Task: estimate the HSE06 hybrid DFT result for the point defect Mg_Al in CNAS (NbAl3Ca3Si2O14).
Answer: charge-state transition level (+3/+1) referenced to the VBM 0.41 eV, charge-state transition level (+3/+1) under the CBM 5.18 eV, charge-state transition level (+1/-1) referenced to the VBM 0.80 eV and charge-state transition level (+1/-1) under the CBM 4.79 eV

Q: What does r2SCAN meta-GGA give for Li2Na2B2O5(001) [Cmcm] (outermost layer a half layer of NaO, subsurface B)?
A: The perpendicular relaxation of the outermost sodium atoms away from the slab's central plane is -0.35 angstrom and the perpendicular relaxation of the outermost oxygen atoms away from the slab's central plane is -0.71 angstrom.

Q: What does r2SCAN with HSE06 band edges give for the point defect Se_S in In2Cu2SeS3 [C2] (site 4c at 0.25 0.74 0.72, in the growth that favours it most)?
A: The formation energy for E_F in the middle of the band gap is 0.03 eV.

Q: What does r2SCAN+rVV10 with HSE06 band edges give for the point defect H_i in ordered In0.5Al0.5Sb [P-4m2]?
A: The charge-state transition level (+1/-1) referenced to the VBM is 0.42 eV and the charge-state transition level (+1/-1) under the CBM is 0.84 eV.

Task: estimate the r2SCAN meta-GGA result for an isolated Te solute atom in Mn12Tm [I-4m2] (remark: it replaces Mn; with a chemical potential of 0.0 eV for the replaced atom).
Answer: solution enthalpy referenced to the pure solute element 0.26 eV

Task: estimate the r2SCAN meta-GGA result for PdTi6Sb(110) [Pm-3] (outermost layer a half layer of PdSb, subsurface 2 Ti).
Answer: isotropic part of the surface stress tensor (positive for tension) 1.8 N/m

Task: estimate the r2SCAN+rVV10 result for 3R-InSe.
Answer: hull distance 0.0 meV atom⁻¹, cohesive energy E_c 3.33 eV per atom and mass density 5.47 g/cc
Experimentally, it has a density of 5.53 g/cm³ (rhombohedral).

Task: estimate the r2SCAN+rVV10 result for La2NI2Br [C2/m].
Answer: E_vac − E_CBM (monolayer) 4.18 eV, vertical distance between the top and bottom atoms of a layer 6.64 angstrom, d_interlayer (bulk) 8.39 angstrom and d_min (interlayer, atom to atom) 3.80 angstrom